formula	symmetry	case	theory	computed VBM–CBM gap [eV]	experiment
Mg2In	P-62m	in the Mg2Ge lattice	HSE06	0.00	unstrained Mg2In (P-62m): band gap 0 eV (a metal, no gap)
Cd4Zn4S5Se3	P3m1	in the Mg4Zn4S5Se3 lattice	mBJ	2.06	-